DFT results

amorphous InGaZnO4 cooled from the melt at 270 K/ps, In atom (bonded to 5 O; 3.46 Å from the defect) at an O vacancy holding one H (charge +1; as H on metal; the missing O was bonded to 2 In and 2 Zn; nearest metals Zn at 1.7 Å, Zn at 2.0 Å, In at 2.1 Å, In at 3.0 Å and In at 3.5 Å)
functional: DFT (r2SCAN)
remark: not checked against measurements; a learned potential made the glass; without the cell's charged background, about 0.2 eV higher per unit of positive charge; with the core hole its sign may differ
initial-state ΔBE(In 1s) vs. the In mean in the defect-free film: -0.04 eV
initial-state ΔBE(In 1s) vs. the same atom without the defect: -0.06 eV